First-principles data

(110)-oriented half-Heusler TiPtGe surface (F-43m, No. 216), 10.5 Å film by hybrid DFT (HSE06) -> electron affinity 4.1 eV
Hg2ZnTe3 (Cm, No. 8), Cd_Zn, 1 in 5 by PET-OMAD-S (machine-learned potential) -> substitution energy E_sub 0.0 eV
(001)-oriented BaFe2Se3 surface (Pnma, No. 62), 8.9 Å film by DFT (r2SCAN) (remark: not the ground state; doubtful) -> electronic density of states near the Fermi level (within about 0.2 eV) 0.264 states/eV per atom, spin polarisation near the Fermi level 24.03 %
RuCo3Ni2 (P3m1, No. 156) by DFT-PBEsol -> electronic density of states near the Fermi level (within about 0.2 eV) 1.136 states/eV per atom, spin polarisation near the Fermi level -49.22 %, maximum atom-resolved spin moment 1.730 μ_B
Co2Pd3PtNi2 (Amm2) by EAM (force field) -> bulk modulus B 186 GPa
(110)-oriented B1 strontium selenide surface, 11.0 Å film by PBE0@PBE -> VBM depth below vacuum 5.0 eV
(11-20)-oriented copper gallium telluride surface (R-3m, No. 166), 6.1 Å film by DFT-PBE -> electronic density of states near the Fermi level (within about 0.2 eV) 0.709 states/eV per atom
K2AgTaS4 (Fddd, No. 70) by DFT-PBE -> formation energy -1.0 eV per atom
high-temperature barium germanate by MACE-MPA-0 (machine-learned potential) -> formation energy -2.4 eV per atom
(110)-oriented zinc-blende indium antimonide surface (F-43m, No. 216), 13.7 Å film by DFT (LDA) -> average nearest-neighbour interatomic distance 2.783 Å, film thickness t from the outermost nuclear positions 11.99 Å, smallest interatomic separation 2.769 Å
CrGaS2Br2 (Pmm2, No. 25) by DFT-PBEsol -> maximum atom-resolved spin moment 2.699 μ_B
(110)-oriented PtNiAl2 surface (Pmmm, No. 47), 8.5 Å film by DFT (r2SCAN) -> E_vac − EF 4.9 eV
copper(I) sulfate (Fddd, No. 70), 2D sheet, 3 layers by r²SCAN+D3(BJ) -> VBM depth below vacuum 5.2 eV
RhCo (P-6m2), (11-20) surface, 6.5 Å film by DFT-PBE (remark: doubtful: it includes the strain energy of another functional's geometry) -> surface energy γ 2.6 J/m²
NaNO2 (Imm2), (010) surface, 8.1 Å film by DFT-PBEsol -> electron affinity 4.3 eV
cubic hafnium(IV) nitride, Ge_N, 1 in 16 by DFT (r2SCAN) (remark: doubtful) -> substitution energy E_sub 7.7 eV